Computed values

Sc2IrCu in P4/mmm, neutral Ir vacancy defect, 32-atom supercell by r2SCAN → mean radial displacement of the defect's first coordination shell (positive outward) -0.018 Å, largest atomic shift in the host crystal 0.058 Å
SrAu4CuGa2 in R-3m, Ag replacing Cu, 1/4 substitution by r2SCAN → energy of substitution 0.32 eV
Zr2Se3Te in Cm, atomically thin sheet, 2-layer by r2SCAN+D3(BJ) → E_vac − E_CBM 5.10 eV
stannite-type Cu2HgSnTe4, W replacing Hg, 1/4 substitution by PBEsol (remark: doubtful: the cell isn't fully relaxed) → net magnetic moment of the simulation cell (spin only) 0.215 μB, highest spin moment of any atom 0.138 μB
Pb7S6Se in R-3, neutral S-on-Pb antisite defect (next to 5 S and 1 Se), 28-atom cell, μi = μi(pure element) by PET-MAD-S 1.6 (machine-learned potential) → energy of formation 2.62 eV
CrB-type yttrium monosilicide, Lu replacing Y, 1/16 substitution by BLYP → electronic density of states near the Fermi level (within about 0.4 eV) 0.568 states/eV per atom
Mn4As6S3 in R3m by AM05 (remark: doubtful: the average over energy may be far from the value at the Fermi level itself, and can even change the other way) → electronic density of states near the Fermi level (within about 0.4 eV) 0.344 states/eV per atom
lithium oxide in Fm-3m, Sn replacing Li, 1/16 substitution by SevenNet-l3i5 (machine-learned potential) → energy of substitution 4.56 eV
BiInSb2Te6 in Pm, atomically thin sheet, 1 ML by r2SCAN+rVV10 (remark: doubtful) → ionization potential 5.20 eV
cubic cadmium peroxide in Pa-3, N replacing O, 1/16 substitution by AM05 → net magnetic moment of the simulation cell (spin only) 1 μB, highest spin moment of any atom 0.329 μB
VW2TaS8 in P3m1 by MS-B86bl → electronic density of states near the Fermi level (within about 0.4 eV) 0.243 states/eV per atom, spin polarisation near the Fermi level -14.09 %, highest spin moment of any atom 1.057 μB
InGa3Se4 in P2/m by rVV10 → atomic volume 27.0 Å3/atom